crystal & space group & theory & result \\
\hline
C$_{26}$H$_{20}$B$_2$F$_8$N$_8$Pd & P-1, no. 2 & r²SCAN+rVV10 & electron effective mass for density of states calculations 12 m_e; electron effective density of states (Nc) at 300 K 1.1e+21 per cm³; E$_{CB2}$ − E$_{CB1}$ 0.00 eV; hole effective mass m$_p$* 2.3 m_e; m$_{dh}$* 3.3 m_e; effective density of states for holes at T = 300 K 1.5e+20 per cm³ \\
Ra2La2MnW2O12 & R-3m & r²SCAN+U & electron effective mass for density of states calculations 3.7 m_e; electron effective density of states (Nc) at 300 K 1.8e+20 per cm³; gap to the next-higher conduction band in the same spin channel 0.05 eV; hole effective mass m$_p$* 3.5 m_e; m$_{dh}$* 7.0 m_e; effective density of states for holes at T = 300 K 4.6e+20 per cm³ \\
rubidium cobalt oxide (Rb$_3$CoO$_4$) & Imm2, no. 44 & r²SCAN+U & electron effective mass for density of states calculations 7.0 m_e; electron effective density of states (Nc) at 300 K 4.6e+20 per cm³; E$_{CB2}$ − E$_{CB1}$ 0.16 eV; hole effective mass m$_p$* 5.4 m_e; m$_{dh}$* 5.4 m_e; effective density of states for holes at T = 300 K 3.1e+20 per cm³ \\
Na2LiSrBr5 & Cmc21 & r²SCAN+rVV10 & electron effective mass for density of states calculations 0.37 m_e; electron effective density of states (Nc) at 300 K 5.6e+18 per cm³; E$_{CB2}$ − E$_{CB1}$ 0.60 eV; hole effective mass m$_p$* 2.5 m_e; m$_{dh}$* 2.3 m_e; effective density of states for holes at T = 300 K 8.8e+19 per cm³ \\